When the reaction Hf(MeCp)2Me(OMe) → C14H19HfO* + H* (by C-H scission; Hf(MeCp)2Me(OMe) = methoxo(methyl)bis(methylcyclopentadienyl)hafnium) on bare Cu(111) (1.48 nm² cell, gas at 10 Pa) is calculated with transition-state theory on rev-vdW-DF2//r²SCAN+rVV10 (remark: this method missed its lab check on sticking probabilities), the Arrhenius activation energy at 250 °C, relative to the adsorbed state is 1.20 eV, the log10 of the first-order rate constant for reaction of the adsorbed species, in s⁻¹, at 250 °C is -0.7, the log10 of the reverse rate constant in s⁻¹ at 250 °C is 4.1 and the log10 of the reactive sticking probability at 250 °C is -10.9.
We ran transition-state theory on ωB97M-V//r²SCAN+rVV10 on the reaction Mo(CO)6 → Mo(CO)5* + CO at a full inhibitor layer of iodoethane (bound by EtI + H* → C2H5* + HI; 4.5 per nm²), less one molecule per cell, on OH-terminated amorphous Al2O3 (7.2 OH nm⁻²) (1.11 nm² cell, gas at 10 Pa) (remark: not checked against measurements; an unconfirmed saddle; one patch of a glass that a learned potential made; the slab has a lower form; with estimated vibrations) and found that its Arrhenius activation energy at 250 °C, relative to the adsorbed state is 1.29 eV, its log10 of the first-order rate constant for reaction of the adsorbed species, in s⁻¹, at 250 °C is -0.4, its log10 of the reverse rate constant in s⁻¹ at 250 °C is 9.5 and its log10 of the reactive sticking probability at 250 °C is -11.6.
We ran transition-state theory on ωB97M-V//r²SCAN+rVV10 on the reaction [C5H7O2]* + Hf(MeCp)2Me(OMe) → Me* + [C5H7O2]Hf(MeCp)2(OMe) (Hf(MeCp)2Me(OMe) = methoxo(methyl)bis(methylcyclopentadienyl)hafnium) at a full inhibitor layer of acetylacetone (enol) (bound by Hacac + NH2* → C5H7O2* + NH3; 3.4 per nm²) on amorphous Si3N4, surface groups: 4.3 NH2/nm² + 4.3 NH/nm² (1.16 nm² cell, gas at 10 Pa) (remark: not checked against measurements; from a constrained structure, not a true saddle; its edge-sharing tetrahedra may be unusually reactive; one patch of a glass that a learned potential made; the slab has a lower form; with estimated vibrations) and found that its Arrhenius activation energy at 250 °C, relative to the adsorbed state is 5.95 eV, its log10 of the first-order rate constant for reaction of the adsorbed species, in s⁻¹, at 250 °C is -47.5 and its log10 of the reactive sticking probability at 250 °C is -58.5.
We ran transition-state theory on rev-vdW-DF2//r²SCAN+rVV10 on the reaction Hf(NMe2)4 → C8H23HfN4* + H* (by C-H scission; Hf(NMe2)4 = tetrakis(dimethylamido)hafnium) at a full inhibitor layer of methanesulfonic acid (bound by MeSO3H → CH3SO3* + ½ H2; 5.7 per nm²), less one molecule per cell, on bare ruthenium(0001) (1.57 nm² cell, gas at 10 Pa) (remark: not checked against measurements; the inhibitors move aside, over an unknown barrier; with estimated vibrations) and found that its Arrhenius activation energy at 250 °C, relative to the adsorbed state is 0.80 eV, its log10 of the first-order rate constant for reaction of the adsorbed species, in s⁻¹, at 250 °C is 5.3 and its log10 of the reactive sticking probability at 250 °C is -6.5.
When the reaction MoCl5 → MoCl4* + Cl* at a full inhibitor layer of butanal (bound by butanal → C4H7O* + ½ H2; 5.9 per nm²), less one molecule per cell, on bare Mo(110) (1.54 nm² cell, gas at 10 Pa) is calculated with transition-state theory on optB88-vdW//r²SCAN+rVV10 (remark: not checked against measurements; each molecule is taken to wait as the bound ion; from a constrained structure, not a true saddle; the adsorbed precursor is ionized, so this holds only at about one per cell; the inhibitors move aside, over an unknown barrier; the top may be a constrained point on the way into the layer; with estimated vibrations), the Arrhenius activation energy at 400 °C, relative to the adsorbed state is 1.46 eV, the log10 of the first-order rate constant for reaction of the adsorbed species, in s⁻¹, at 400 °C is 1.4 and the log10 of the forward turnover frequency in s⁻¹ at 400 °C, neglecting the reverse reaction is 0.0.
We ran transition-state theory on r²SCAN+rVV10 on the reaction Hf(NMe2)4 → C8H23HfN4* + H* (by C-H scission; Hf(NMe2)4 = tetrakis(dimethylamido)hafnium) at a full inhibitor layer of ethanol (bound by EtOH → C2H5O* + ½ H2; 6.7 per nm²) on bare tungsten(110) (1.48 nm² cell, gas at 10 Pa) (remark: not checked against measurements; an unconfirmed saddle; the inhibitors move aside, over an unknown barrier; with estimated vibrations) and found that its Arrhenius activation energy at 250 °C, relative to the adsorbed state is 1.97 eV, its base-10 logarithm of the Arrhenius A factor for reaction from the adsorbed precursor state in s⁻¹ at 250 °C is 8.5, its log10 of the first-order rate constant for reaction of the adsorbed species, in s⁻¹, at 250 °C is -10.5 and its log10 of the reactive sticking probability at 250 °C is -23.6.
When the reaction Si-H* + Ru(dmbd)(CO)3 → Si-Ru(CO)3(dmbd·H)* (Ru(dmbd)(CO)3 = tricarbonyl(2,3-dimethylbutadiene)ruthenium) on Si(100) (2×1) reconstructed surface with every dimer atom capped by one H (1.18 nm² cell, gas at 10 Pa) is calculated with transition-state theory on optB88-vdW//r²SCAN+rVV10 (remark: r2SCAN+rVV10 missed its lab check on sticking probabilities; the saddle may be that of another motion), the Arrhenius activation energy at 250 °C, relative to the adsorbed state is 1.35 eV, the log10 of the first-order rate constant for reaction of the adsorbed species, in s⁻¹, at 250 °C is -0.5, the log10 of the reverse rate constant in s⁻¹ at 250 °C is 2.8 and the log10 of the forward turnover frequency in s⁻¹ at 250 °C, neglecting the reverse reaction is -8.3.
We ran transition-state theory on optB88-vdW//r²SCAN+rVV10 on the reaction Hacac → acac* + H* (by O-H scission, opening one of the surface's Si-O bonds; Hacac = acetylacetone (enol)) on OH-terminated amorphous SiO2 (4.1 OH nm⁻²) (1.45 nm² cell, gas at 10 Pa) (remark: r2SCAN+rVV10 missed its lab check on sticking probabilities; one patch of a glass that a learned potential made; the slab has a lower form; with estimated vibrations) and found that its Arrhenius activation energy at 250 °C, relative to the adsorbed state is 1.34 eV, its log10 of the first-order rate constant for reaction of the adsorbed species, in s⁻¹, at 250 °C is -0.9, its log10 of the reverse rate constant in s⁻¹ at 250 °C is 2.5 and its log10 of the forward turnover frequency in s⁻¹ at 250 °C, neglecting the reverse reaction is -2.8.
We ran transition-state theory on optB88-vdW//r²SCAN+rVV10 on the reaction Ru(tmm)(CO)3 → Ru(tmm)(CO)2* + CO* (Ru(tmm)(CO)3 = tricarbonyl(trimethylenemethane)ruthenium) at a full inhibitor layer of (dimethylamino)trimethylsilane (bound by SiMe3(NMe2) → SiC5H14N* + ½ H2; 1.8 per nm²) on bare platinum(111) (1.67 nm² cell, gas at 10 Pa) (remark: not checked against measurements; from a constrained structure, not a true saddle; the inhibitors move aside, over an unknown barrier; the top may be a constrained point on the way into the layer; with estimated vibrations) and found that its Arrhenius activation energy at 250 °C, relative to the adsorbed state is 1.13 eV, its log10 of the first-order rate constant for reaction of the adsorbed species, in s⁻¹, at 250 °C is 1.2, its log10 of the reverse rate constant in s⁻¹ at 250 °C is -8.8 and its log10 of the reactive sticking probability at 250 °C is -11.2.
We ran transition-state theory on optB88-vdW//r²SCAN+rVV10 on the reaction OH* + AcOH → OAc* + H2O (AcOH = acetic acid) on TiN(111) with θ(O) = 1 at the next N sites and θ(H) = 1/3 on top of the O (0.93 nm² cell, gas at 10 Pa) (remark: r2SCAN+rVV10 missed its lab check on sticking probabilities; a lower path may exist; the saddle may be that of another motion) and found that its Arrhenius activation energy at 250 °C, relative to the adsorbed state is 2.56 eV, its log10 of the first-order rate constant for reaction of the adsorbed species, in s⁻¹, at 250 °C is -12.5, its log10 of the reverse rate constant in s⁻¹ at 250 °C is -10.1 and its log10 of the reactive sticking probability at 250 °C is -21.0.
When the reaction N-H* + MoOCl4 → N-MoOCl3* + HCl on AlN(0001) with 0.75 ML NH2 + 0.25 ML NH3 on the surface Al atoms (1.00 nm² cell, gas at 10 Pa) is calculated with transition-state theory on optB88-vdW//r²SCAN+rVV10 (remark: r2SCAN+rVV10 missed its lab check on sticking probabilities; an electron probably moves on adsorption; other bonds change too; the adsorbed molecule is an ion; the polar slab has an unscreened field), the Arrhenius activation energy at 250 °C, relative to the adsorbed state is 0.75 eV and the log10 of the first-order rate constant for reaction of the adsorbed species, in s⁻¹, at 250 °C is 4.3.
When the reaction O-H* + MoO2Cl2 → O-MoO2Cl* + HCl at a full inhibitor layer of butylphosphonic acid (bound by BuPO3H2 + OH* → PC4H10O3* + H2O; 4.7 per nm²), less one molecule per cell, on OH-terminated amorphous Ta2O5 (4.7 OH nm⁻²) (1.27 nm² cell, gas at 10 Pa) is calculated with transition-state theory on rev-vdW-DF2//r²SCAN+rVV10 (remark: not checked against measurements; one patch of a glass that a learned potential made; the reference layer relaxed to a lower form; the slab has a lower form; with estimated vibrations), the Arrhenius activation energy at 400 °C, relative to the adsorbed state is 1.95 eV, the log10 of the first-order rate constant for reaction of the adsorbed species, in s⁻¹, at 400 °C is -1.4, the log10 of the reverse rate constant in s⁻¹ at 400 °C is 7.6 and the log10 of the reactive sticking probability at 400 °C is -11.9.
When the reaction O-H* + Ru(EtCp)2 → O-Ru(EtCp)* + EtCpH (Ru(EtCp)2 = bis(ethylcyclopentadienyl)ruthenium) at a full inhibitor layer of (dimethylamino)trimethylsilane (bound by SiMe3(NMe2) + H* → SiC3H9* + C2H7N; 3.4 per nm²), less one molecule per cell, on OH-terminated amorphous InGaZnO4 (6.9 OH nm⁻²) (1.16 nm² cell, gas at 10 Pa) is calculated with transition-state theory on r²SCAN+rVV10 (remark: not checked against measurements; one patch of a glass that a learned potential made; the slab has a lower form; with estimated vibrations), the Arrhenius activation energy at 250 °C, relative to the adsorbed state is 4.03 eV, the base-10 logarithm of the Arrhenius A factor for reaction from the adsorbed precursor state in s⁻¹ at 250 °C is 12.7, the log10 of the first-order rate constant for reaction of the adsorbed species, in s⁻¹, at 250 °C is -26.1, the log10 of the reverse rate constant in s⁻¹ at 250 °C is 5.1 and the log10 of the reactive sticking probability at 250 °C is -38.4.
When the reaction O-H* + Ru(EtCp)2 → O-Ru(EtCp)* + EtCpH (Ru(EtCp)2 = bis(ethylcyclopentadienyl)ruthenium) at a full inhibitor layer of butylphosphonic acid (bound by BuPO3H2 + OH* → PC4H10O3* + H2O; 3.3 per nm²), less one molecule per cell, on OH-terminated amorphous HfO2 (6.7 OH nm⁻²) (1.19 nm² cell, gas at 10 Pa) is calculated with transition-state theory on optB88-vdW//r²SCAN+rVV10 (remark: not checked against measurements; an unconfirmed saddle; one patch of a glass that a learned potential made; with estimated vibrations), the Arrhenius activation energy at 250 °C, relative to the adsorbed state is 1.94 eV, the log10 of the first-order rate constant for reaction of the adsorbed species, in s⁻¹, at 250 °C is -6.4, the log10 of the reverse rate constant in s⁻¹ at 250 °C is 12.2 and the log10 of the reactive sticking probability at 250 °C is -10.0.
We ran transition-state theory on r²SCAN+rVV10 on the reaction [C4H7O]* + HfCl4 → Cl* + [C4H7O]HfCl3* at a full inhibitor layer of butanal (bound by butanal → C4H7O* + ½ H2; 6.1 per nm²) on bare cobalt(0001) (1.47 nm² cell, gas at 10 Pa) (remark: not checked against measurements; a higher saddle may lie on the way; from a constrained structure, not a true saddle; the top may be a constrained point on the way into the layer; with estimated vibrations) and found that its Arrhenius activation energy at 250 °C, relative to the adsorbed state is 2.70 eV, its base-10 logarithm of the Arrhenius A factor for reaction from the adsorbed precursor state in s⁻¹ at 250 °C is 12.1, its log10 of the first-order rate constant for reaction of the adsorbed species, in s⁻¹, at 250 °C is -13.9, its log10 of the reverse rate constant in s⁻¹ at 250 °C is 8.8 and its log10 of the forward turnover frequency in s⁻¹ at 250 °C, neglecting the reverse reaction is -23.9.
When the reaction O-H* + Hf(NMe2)4 → O-Hf(NMe2)3* + HNMe2 (Hf(NMe2)4 = tetrakis(dimethylamido)hafnium) at a full inhibitor layer of acetic acid (bound by AcOH + OH* → C2H3O2* + H2O; 3.4 per nm²) on amorphous WO3 with 4.1 OH per nm² (a model of tungsten's native oxide) (1.46 nm² cell, gas at 10 Pa) is calculated with transition-state theory on optB88-vdW//r²SCAN+rVV10 (remark: not checked against measurements; from a constrained structure, not a true saddle; may be too low, as electrons probably enter the slab's coarsely sampled conduction band; one patch of a glass that a learned potential made; the true top may be higher; with estimated vibrations), the Arrhenius activation energy at 250 °C, relative to the adsorbed state is 0.69 eV, the log10 of the first-order rate constant for reaction of the adsorbed species, in s⁻¹, at 250 °C is 6.8, the log10 of the reverse rate constant in s⁻¹ at 250 °C is 4.4 and the log10 of the reactive sticking probability at 250 °C is -0.8.
When the reaction [C4H12NSi]* + Ru(EtCp)2 → EtCp* + [C4H12NSi]Ru(EtCp)* (Ru(EtCp)2 = bis(ethylcyclopentadienyl)ruthenium) at a full inhibitor layer of bis(dimethylamino)dimethylsilane (bound by SiMe2(NMe2)2 + H* → SiC4H12N* + C2H7N; 2.3 per nm²) on hydroxylated monoclinic ZrO2(-111), with 4.5 bridging OH per nm² (1.33 nm² cell, gas at 10 Pa) is calculated with transition-state theory on rev-vdW-DF2//r²SCAN+rVV10 (remark: not checked against measurements; from a constrained structure, not a true saddle; the reference layer relaxed to a lower form; with estimated vibrations), the Arrhenius activation energy at 250 °C, relative to the adsorbed state is 5.72 eV, the log10 of the first-order rate constant for reaction of the adsorbed species, in s⁻¹, at 250 °C is -42.6 and the log10 of the reactive sticking probability at 250 °C is -56.9.
When the reaction Ru(tmm)(CO)3 → Ru(tmm)(CO)2* + CO (Ru(tmm)(CO)3 = tricarbonyl(trimethylenemethane)ruthenium) at a full inhibitor layer of 3-hexyne (bound by hexyne + H* → C6H11*; 2.7 per nm²), less one molecule per cell, on amorphous MoO3 with 4.1 OH/nm² (model of the native oxide on Mo) (1.46 nm² cell, gas at 10 Pa) is calculated with transition-state theory on HSE06-D3(BJ)//r²SCAN+rVV10 (remark: not checked against measurements; an unconfirmed saddle; one patch of a glass that a learned potential made; with estimated vibrations), the Arrhenius activation energy at 250 °C, relative to the adsorbed state is 2.02 eV, the log10 of the first-order rate constant for reaction of the adsorbed species, in s⁻¹, at 250 °C is -6.0, the log10 of the reverse rate constant in s⁻¹ at 250 °C is 11.5 and the log10 of the reactive sticking probability at 250 °C is -16.8.